[HISS] Hf2ZrVN4 (Pmmm), at 6 GPa: volume = 11.0 Å³/atom
[PET-OMAD-S (machine-learned potential)] trigonal AlGaN2 (P3m1, #156): volume = 10.9 Å³/atom
[PET-OMat-S (machine-learned potential)] orthorhombic CeRu2CP (Cmcm, #63): volume = 15.1 Å³/atom
[DFT-PBEsol] cubic Au2MoO4 (Fd-3m, #227): volume = 14.4 Å³/atom